DFT results

In experiments on Al2O3 (R-3c), the formation enthalpy is -1670 kJ/mol (corundum, 293 K). When α-Al₂O₃ is calculated with PBE+D3, the ΔHf is -3.1 eV/atom.
Measurements on PbTe (Fm-3m) find a formation enthalpy of -73.2 kJ/mol (B1, 298 K). When rock-salt PbTe (Fm3̄m) is calculated with DFT-HSE06, the ΔHf is -0.5 eV/atom.
We ran BEEF-vdW on ZnB12O14(OH)10 (P21/c) and found that its computed bandgap is 5.8 eV.
When LiCaAlF₆ (LiCAF) is calculated with vdW-DF-cx, the ΔHf is -3.7 eV/atom.
Measurements on V (Im-3m) find a C44 of 43.4 GPa (bcc, 298 K). We ran BEEF-vdW on body-centered cubic V and found that its C33 is 264 GPa, its C44 is 21.7 GPa and its C66 is 21.7 GPa.
We ran r²SCAN+D3 on Pd₂Al intermetallic (Pnma) and found that its ΔHf is -0.8 eV/atom.
In experiments on HfAl3 (I4/mmm), a = 3.98 Å (ZrAl3 type (DO23), slightly Al-rich). We ran RPBE on D023 HfAl₃ and found that its a-axis lattice constant is 4.027 Å and its lattice constant c is 17.317 Å.
As measured, CaMn2O4 (Pbcm) has an ordered moment of 3.6 μB (orthorhombic, for Mn, 4.2 K). We ran BLYP on CaMn2O4 (Pbcm) and found that its spin magnetic moment of Mn is 3.01 μB.